First-principles data

orthorhombic Hf3ZrN2 (Imma, orthorhombic); DFT (PBE); calculated density: 11.52 g/cm³; average nearest-neighbor distance: 2.242 Å; lattice parameter along the a axis: 6.547 Å; unit-cell parameter b: 7.567 Å; lattice constant c: 7.621 Å